First-principles data

| Formula | Space group | System | Method | Remark | Result |
|---|---|---|---|---|---|
| ordered Ge<sub>0.5</sub>Si<sub>4.5</sub>C | Cm | +3% biaxial strain parallel to (010) | PET-OMAD-S (machine-learned potential) | - | strain energy per atom 21.63 meV/atom; average in-plane stress (tensile positive) 6.703 GPa |
| ZrS2 | - | sheet, -1% biaxial strain in its plane | GFN1-xTB (tight binding) | - | strain energy per atom 1.710 meV/atom; average in-plane stress (tensile positive) -0.676 N/m |
| AlGaO<sub>6</sub>Sc<sub>2</sub> | P-6m2 | under uniaxial strain of -1.2% in the [11-20] direction | DFT-PBEsol | - | strain energy per atom 1.175 meV/atom; stress along the uniaxial loading direction (positive for tension) -2.768 GPa |
| LuNaO<sub>2</sub> | I4<sub>1</sub>/amd | +1.5% biaxial strain parallel to (001) | optB88-vdW | - | strain energy per atom 4.900 meV/atom; average in-plane stress (tensile positive) 3.918 GPa |
| BiClPbZn | P-6m2 | under biaxial strain of +2% in the (0001) plane, other dimensions fixed | rev-vdW-DF2 | doubtful | strain energy per atom 4.197 meV/atom |
| Al<sub>3</sub>As<sub>2</sub>P | Imm2 | under uniaxial strain of -1% in the [100] direction | DFT-PBE | - | strain energy per atom 0.821 meV/atom; stress along the uniaxial loading direction (positive for tension) -1.138 GPa |
| Ge<sub>2</sub>N<sub>8</sub>Si<sub>3</sub>Sn | Pm | under uniaxial strain of -2% in the [010] direction | DFT-PBE | - | strain energy per atom 5.948 meV/atom; stress along the uniaxial loading direction (positive for tension) -7.787 GPa |
| ordered GaTe<sub>0.25</sub>Se<sub>0.75</sub> | P3m1 | under biaxial strain of +2.4% in the (0001) plane, other dimensions fixed | PBE+D3(BJ) | - | strain energy per atom 9.550 meV/atom; average in-plane stress (tensile positive) 2.318 GPa |
| NaO<sub>2</sub>V | C2/m | under biaxial strain of +1% in the (001) plane, other dimensions fixed | SevenNet-0 (machine-learned potential) | - | strain energy per atom 1.870 meV/atom; average in-plane stress (tensile positive) 2.663 GPa |
| Pt2Al9 | P21/c | +0.75% biaxial strain in the (001) plane | PET-OMat-S (machine-learned potential) | - | strain energy per atom 1.180 meV/atom; average in-plane stress (tensile positive) 1.492 GPa |
| CdMg<sub>2</sub>S<sub>4</sub>Zn | I-42m | +1.2% biaxial strain parallel to (001) | PET-MAD-S 1.6 (machine-learned potential) | - | strain energy per atom 1.148 meV/atom; average in-plane stress (tensile positive) 0.673 GPa |
| OZn | F-43m | +2% biaxial strain parallel to (111) | RPBE | - | strain energy per atom 6.669 meV/atom; average in-plane stress (tensile positive) 4.235 GPa |
| defect chalcopyrite CdGa<sub>2</sub>Se<sub>4</sub> | - | +1.5% biaxial strain parallel to (110) | PET-OMat-S (machine-learned potential) | - | strain energy per atom 2.537 meV/atom; average in-plane stress (tensile positive) 0.982 GPa |
| wurtzite AsIn | - | +1.5% biaxial strain parallel to (0001) | DFT-PBE | - | strain energy per atom 3.810 meV/atom; average in-plane stress (tensile positive) 1.517 GPa |
| CdHg<sub>2</sub>Te<sub>3</sub> | C2 | under uniaxial strain of +1.5% in the [100] direction | DFT (LDA) | - | strain energy per atom 0.865 meV/atom; stress along the uniaxial loading direction (positive for tension) 0.631 GPa |
| AsNbPTa | Imm2 | under uniaxial strain of +1.6% in the [010] direction | PET-OMat-S (machine-learned potential) | - | strain energy per atom 2.466 meV/atom; stress along the uniaxial loading direction (positive for tension) 2.920 GPa |
| ordered Zr<sub>0.5</sub>Ti<sub>0.5</sub>O<sub>2</sub> | Cmmm | -0.5% biaxial strain parallel to (001) | rigid-ion Morse (force field) | - | strain energy per atom 0.845 meV/atom; average in-plane stress (tensile positive) -2.350 GPa |
| As<sub>6</sub>GaIn<sub>5</sub> | Cm | shear strain of +4.5% between the [001] and [010] directions | TPSS | - | strain energy per atom 5.061 meV/atom; stress in shear 1.311 GPa |
| ordered MoS<sub>1.5</sub>Se<sub>0.5</sub> | P3m1 | under uniaxial strain of -0.5% in the [1-100] direction | PBE+D3(BJ) | - | strain energy per atom 0.330 meV/atom; stress along the uniaxial loading direction (positive for tension) -1.046 GPa |
| InBi | Pmmn | -1% biaxial strain in the (001) plane | RPBE+D3 | doubtful: it includes the strain energy of another functional's geometry | strain energy per atom 9.582 meV/atom |
| CoOPdS | R3m | under uniaxial strain of +2.4% in the [0001] direction | PET-OMat-S (machine-learned potential) | - | strain energy per atom 8.407 meV/atom; stress along the uniaxial loading direction (positive for tension) 8.382 GPa |
| Al<sub>2</sub>InN<sub>6</sub>Sc<sub>3</sub> | P4mm | -0.8% biaxial strain parallel to (001) | PET-MAD-S 1.6 (machine-learned potential) | - | strain energy per atom 1.752 meV/atom; average in-plane stress (tensile positive) -3.367 GPa |
| O<sub>5</sub>STi | Pnma | +2% strain along [010], no Poisson relaxation | CHGNet 0.3.0 (machine-learned potential) | - | strain energy per atom 2.399 meV/atom; stress along the uniaxial loading direction (positive for tension) 2.898 GPa |
| Ag2In2GeS6 | Cc | +2.25% shear strain between [010] and [001] | PET-OMat-S (machine-learned potential) | - | strain energy per atom 0.705 meV/atom; stress in shear 0.400 GPa |
| CdHgSSe | Pmm2 | +3.6% biaxial strain in the (001) plane | PET-OMat-S (machine-learned potential) | - | strain energy per atom 8.705 meV/atom; average in-plane stress (tensile positive) 1.359 GPa |
| HfN<sub>2</sub>Nb | P-6m2 | under uniaxial strain of -1% in the [11-20] direction | SevenNet-0 (machine-learned potential) | - | strain energy per atom 0.729 meV/atom; stress along the uniaxial loading direction (positive for tension) -2.038 GPa |
| clinocervantite (O<sub>2</sub>Sb) | - | +3% strain along [100], no Poisson relaxation | DFT-PBEsol | - | strain energy per atom 8.438 meV/atom; stress along the uniaxial loading direction (positive for tension) 6.757 GPa |
| PbBiFeTiO6 | Imm2 | -0.5% biaxial strain in the (100) plane | MACE-MPA-0 (machine-learned potential) | - | strain energy per atom 0.377 meV/atom; average in-plane stress (tensile positive) -0.850 GPa |
| CoPd<sub>3</sub>Si<sub>4</sub> | Pm | -1.2% biaxial strain parallel to (001) | PET-MAD-S 1.6 (machine-learned potential) | - | strain energy per atom 3.149 meV/atom; average in-plane stress (tensile positive) -3.046 GPa |
| Sb<sub>2</sub>SeTe<sub>2</sub> | - | 2D sheet, +0.5% in-plane biaxial strain | PET-MAD-S 1.6+D3(BJ) (machine-learned potential) | - | strain energy per atom 0.383 meV/atom; average in-plane stress (tensile positive) 0.393 N/m |
| AlAsGa<sub>2</sub>Sb<sub>2</sub> | Imm2 | under biaxial strain of -3% in the (001) plane, other dimensions fixed | DFT-PBE | - | strain energy per atom 20.87 meV/atom; average in-plane stress (tensile positive) -4.158 GPa |
| Ag5PS4I2 | Amm2 | +1% biaxial strain in the (001) plane | DFT-PBEsol | - | strain energy per atom 0.742 meV/atom; average in-plane stress (tensile positive) 0.519 GPa |